DFT results

silver copper tantalum telluride Ag2CuTaTe4 (P-42m), (1 1 0) slab, terminated by half a layer of Ag2Te2, with CuTaTe2 beneath, from the bulk band edges | HSE | electron affinity 2.88 eV
titanium tin oxide TiSnO4 (Cmmm), (1 1 0) slab, O-terminated, with Ti beneath, from the bulk band edges | r²SCAN | electron affinity 5.70 eV
barium ruthenium oxide Ba4Ru3O10 (Cmce), (0 2 1) slab, Ru-terminated, with Ba beneath, from the bulk band edges | r²SCAN | electron affinity 3.13 eV
orthorhombic FeGaO3(1 0 0) slab (Pna2_1), terminated by 3 O, with Fe2Ga2O3 beneath, from the bulk band edges | HSE | electron affinity 4.29 eV
CsCN7(0 0 1) slab (P2_12_12_1), N-terminated, with N beneath, from the bulk band edges | r²SCAN | electron affinity 2.84 eV
lutetium copper oxide LuCu2O4 (I4_1/a), (1 0 1) slab, O-terminated, with LuO beneath, from the bulk band edges | r²SCAN | electron affinity 4.80 eV
beta-Gd2B4O9(1 0 -1) slab, BO-terminated, with O beneath, from the bulk band edges | HSE | electron affinity 1.09 eV
double perovskite BaYCo2O5(0 1 2) slab (Pmma), terminated by half a layer of O, with 2 O, 2 O, Co, Ba2Y2Co2, Co, 2 O, 2 O, 2 O and 2 O beneath, from the bulk band edges | r²SCAN | electron affinity 3.86 eV
barium samarium platinum oxide BaSm2PtO5 (P4/mbm), (1 0 1) slab, Sm-terminated, with 2 O beneath, from the bulk band edges | HSE (remark: 4f levels left out) | electron affinity 0.98 eV
Ba2SrBN3(1 0 1) slab (P4/mmm), terminated by half a layer of Sr, with Ba beneath, from the bulk band edges | r²SCAN (remark: The ionisation energy lies outside the usual range, so it may be wrong) | electron affinity 0.08 eV
beta-BaP2O6(0 0 1) slab, O-terminated, with O and P beneath, from the bulk band edges | r²SCAN | electron affinity 1.41 eV
BaCuP2O7 (P-1), (010) surface, ending in 2 O over Cu, from the bulk band edges | HSE | electron affinity 3.60 eV